crystal, space group, system, method, remark, result
InGaZnO4, R3m, "Se at the Ga position, 1/4 substitution", TM, doubtful: it includes the strain energy of another functional's geometry, substitution energy E_sub 5.44 eV
Ba3Rh, Cmcm, "(110) surface, 12.2 Å film", r²SCAN, -, average nearest-neighbor distance 2.926 Å; slab thickness between the outermost nuclei 11.46 Å; smallest interatomic separation 2.672 Å
CdHgSSe, P3m1, "neutral Se vacancy (site 2 of 3), 36-atom cell", HSE06, -, computed largest E_g near the Fermi energy 0.979 eV; computed occupied-unoccupied gap 0.979 eV
V3SnSe8, P-3m1, -, LDA, -, electronic DOS in a window of about ±0.4 eV centered on the Fermi energy 0.825 states/eV per atom; spin polarization ratio near the Fermi energy 50.39 %; maximum local spin moment 0.984 μB
Zn3Al4Ga, R-3m, -, r²SCAN, -, electronic DOS in a window of about ±0.4 eV centered on the Fermi energy 0.316 states/eV per atom; polycrystalline Young's modulus (Hill) 66.99 GPa; elastic constant C11 108.1 GPa; elastic constant C12 58.88 GPa; elastic constant C13 82.86 GPa
Ir2Rh3NiPt, P-1, -, LDA, -, computed VBM–CBM gap 0.00 eV
Hf3S3Se2Te, P3m1, "P at the Te position, 1/4 substitution", LDA, doubtful: it includes the strain energy of another functional's geometry, substitution energy E_sub 0.73 eV
Y2ZnGa3, P3m1, -, r²SCAN, -, electronic DOS in a window of about ±0.4 eV centered on the Fermi energy 0.444 states/eV per atom
Rb2LiIrH6, P-3m1, "(11-20) surface, 11.8 Å film", LDA, doubtful: it includes the strain energy of another functional's geometry, E_surf 0.38 J/m²
Rh2NiSn, Fm-3m, "Pd substituting for Rh, 1 in 16", PBEsol, "doubtful: the average over energy may be far from the value at the Fermi level itself, and can even change the other way", spin polarization ratio near the Fermi energy -41.39 %
AgHS, C2/m, -, HSE06, -, computed largest E_g near the Fermi energy 1.680 eV; computed occupied-unoccupied gap 1.680 eV
GaAl4AsSb4 (100), Imm2, film thickness 8.6 Å, PET-OMat-S (machine-learned potential), -, E_surf 0.52 J/m²
MgC2, -, "(110)-cut slab, slab thickness of about 14 Å", HSEsol, -, E_vac − E_VBM 7.27 eV
Ge7S3SeTe3, P1, "Sb substituting for Ge (next to 1 S and 2 Se), 1 in 14", PBEsol, doubtful, substitution energy E_sub 0.32 eV
WVO4 (010), Pmn2_1, film thickness 9.4 Å, HSE06, "doubtful: the k-mesh, or the interpolation on it, may be too coarse", magnetization M 0.29 μB/atom
NbW3Mo2, P4/mmm, "neutral Mo vacancy, 24-atom cell", LDA, -, electronic DOS in a window of about ±0.4 eV centered on the Fermi energy 0.605 states/eV per atom